Simulation summary

When TaWTe4 (space group #187) is calculated with rev-vdW-DF2, the DOS near EF (about ±0.4 eV) is 0.445 states/eV per atom. When the neutral Ni vacancy in LaNi2Ge2 (space group #139) (25 atoms per supercell) is calculated with DFT (r2SCAN) (remark: doubtful: the average over energy may be far from the value at the Fermi level itself, and can even change the other way), the DOS near EF (about ±0.4 eV) is 0.708 states/eV per atom.